crystal; case; method; remark; polar displacement of the cations relative to the anions in the film's middle (in-plane magnitude) [Å]; polar displacement of the cations relative to the anions in the film's middle (out-of-plane magnitude) [Å]
free-standing Hf0.5Zr0.5O2 slab (parent phase: antipolar orthorhombic Pbca, orientation: (100), cation layers: 3); indexed on a 10.0 × 5.2 × 5.1 Å cell, Hf and Zr in alternate planes, bare; r²SCAN+rVV10; "not checked against measurements; it may have no barrier to the lower form; only metastable"; 0.095; 0.017
free-standing (112) slab of tetragonal (P42/nmc) HfO2 with 8 cation layers; indexed on a 3.6 × 3.6 × 5.2 Å cell, with 3 × (O replaced by NH) on each face per 36 Å² cell; r²SCAN+rVV10; not checked against measurements; 0.086; 0.000
unsupported 8-cation-layer ZrO2 (-101) slab cleaved from the monoclinic P21/c phase; at +3% biaxial strain, bare; r²SCAN+rVV10; not checked against measurements; 0.040; 0.000
free-standing (100)-cut membrane of rutile-structured TiO2 (P42/mnm) comprising 6 cationic layers; 2×2 cell, with 1 × (O replaced by 2 F) on each face per 54 Å² cell; r²SCAN+rVV10; not checked against measurements; 0.045; 0.000